Calculated properties

With GGA-PBEsol, we obtain for In2GaSb3 in P3m1, No. 156 a K0 of 45 GPa. With MACE-MPA-0 (machine-learned potential), we obtain for HfV3Nb2N6 in P3m1 a K0 of 278 GPa. With GGA-PBE, we obtain for TlGaSSe in R3m, No. 160 a K0 of 46 GPa. Calculations on HfC in Fm-3m, No. 225 (lattice fixed to that of NbC) with MACE-MPA-0 (machine-learned potential) yield a K0 of 383 GPa. Measurements on unstrained HfC (Fm-3m) find a bulk modulus of 241 GPa (298 K). With r2SCAN meta-GGA, we obtain for rock-salt SnS a K0 of 60 GPa. As measured, SnS (gamma) has a bulk modulus of 86 GPa. With GGA-PBE, we obtain for In4P3Sb in P3m1, No. 156 (lattice fixed to that of In4As3Sb) a K0 of 33 GPa. With SevenNet-l3i5+D3(BJ) (machine-learned potential), we obtain for MgZn3Se4 in Cm a K0 of 59 GPa. With AM05, we obtain for In3GaAs4 in P-43m, No. 215 a K0 of 58 GPa.